crystal, space group, functional, result
Rh₂GaAl, P4/mmm, r2SCAN, shortest Rh–Al distance 2.59 Å; shortest Rh–Ga distance 2.59 Å
Co₂NiGe, P4/mmm, r2SCAN, distance between nearest cobalt atoms 2.46 Å; shortest Ni–Ge distance 2.46 Å
C3H18N9O8Ta, Pc, r²SCAN+rVV10, shortest N–H distance 1.01 Å; shortest C–N distance 1.33 Å; distance between nearest oxygen atoms 1.49 Å; shortest Ta–O distance 2.01 Å
LaScSb₂, R-3m, r²SCAN+rVV10, shortest Sc–Sb distance 2.99 Å; shortest La–Sb distance 3.22 Å
SrPt₃Sb₂, C2/m, r2SCAN, shortest Pt–Sb distance 2.62 Å; shortest Sr–Pt distance 3.33 Å; shortest Sr–Sb distance 3.39 Å
LaNiSb, P63mc, r2SCAN, shortest Ni–Sb distance 2.54 Å; shortest La–Ni distance 3.27 Å
Au₅InGe, P4/mmm, r2SCAN, shortest Au–Ge distance 2.65 Å; distance between nearest gold atoms 2.93 Å; shortest Au–In distance 2.93 Å
AgV4Se8, F-43m, r2SCAN, shortest V–Se distance 2.47 Å; shortest Ag–Se distance 2.52 Å
Mg₂Ni₃IrSi₄, P-4m2, r2SCAN, shortest Ni–Si distance 2.23 Å; shortest Ir–Si distance 2.35 Å; shortest Mg–Ni distance 2.86 Å
MnFeSi₂, Fm-3m, r2SCAN, shortest Fe–Si distance 2.38 Å; shortest Mn–Si distance 2.38 Å
CaCuAl2, Cmcm, r2SCAN, shortest Cu–Al distance 2.49 Å; shortest Ca–Cu distance 2.94 Å
Ba₂PbUO₆, Fm-3m, r2SCAN, shortest U–O distance 2.07 Å; shortest Pb–O distance 2.41 Å; shortest Ba–O distance 3.17 Å